Computed values

Ru (0001), bare, reaction BuNH2 → C4H10N* + H* (by C-H scission; BuNH2 = butylamine), 1.01 nm² of surface per supercell by rev-vdW-DF2//r2SCAN+rVV10 (remark: not checked against measurements) -> reaction energy from the separated reactants to the adsorbed products -1.77 eV
bond scission of adsorbed NH2 that gives NH* and H* on iridium (111) by r2SCAN+rVV10//rev-vdW-DF2 (remark: not checked against measurements) -> Δ_rE for separately adsorbed species -0.25 eV
amorphous SiO2 with 4.1 OH per nm², reaction O-H* + O-SiH2(NHtBu)* → (O)2SiH2* + tBuNH2 (later ligand exchange; following O-H* + SiH2(NHtBu)2 → O-SiH2(NHtBu)* + tBuNH2; the grafted Si is bonded to one O of the surface), 1.45 nm² cell by r2SCAN+rVV10 (remark: not checked against measurements; may be largely strain; one patch of a glass that a learned potential made) -> energy change of reaction, final state = separated products 0.78 eV, energy of reaction to the adsorbed products (desorption not included) 0.03 eV, desorption energy of the gas-phase product 0.75 eV
bond scission of adsorbed SiCl2 that gives SiCl* and Cl* on molybdenum (111) by RPBE//rev-vdW-DF2 (remark: not checked against measurements) -> Δ_rE for separately adsorbed species -1.30 eV
(111) surface of silicon with one Cl atop every top-layer Si atom, etch step (*Si)2SiCl2 + Cl2(g) → (*Si)SiCl3 + *SiCl (Cl2 breaking the Si-Si back bond; once the site has reacted with 1 Cl2), periodic surface cell, 1.15 nm² in area by RPBE//r2SCAN+rVV10 (remark: not checked against measurements; a ligand bridges two atoms, which the equation doesn't show; an adsorbed atom starts beneath the surface; includes the strain of a crowded layer; other bonds change too) -> energy change from the separated reactants to the product 0.44 eV
the reaction BH3* + Cl* → BH2* + HCl* on Rh(111) by optB88-vdW//rev-vdW-DF2 (remark: not checked against measurements) -> Δ_rE for separately adsorbed species 1.30 eV
Cu (111), bare, reaction AlEt3 → C6H14Al* + H* (by C-H scission; AlEt3 = triethylaluminium), 0.88 nm² of surface per supercell by optB88-vdW//r2SCAN+rVV10 (remark: not checked against measurements) -> reaction energy to the adsorbed products relative to the separated reactants (annealed surface) -0.58 eV